Computed values

[LAK on r2SCAN geometries] a-InGaZnO4 (low density, 5.24 g/cc), In atom (bonded to 4 O and 1 H; to 5 O without the defect; 1.83 Å from the defect) at an O vacancy holding one H (charge +1; as H on metal; the missing O was bonded to 2 In and 2 Zn; nearest metals Zn at 1.7 Å, In at 2.3 Å, Zn at 2.4 Å, In at 2.8 Å and Zn at 4.3 Å) (remark: such values missed their lab check, which had only other elements; a learned potential made the glass; includes a lasting rearrangement of the glass): ¹¹⁵In NMR quadrupolar coupling parameter C_Q = -164 MHz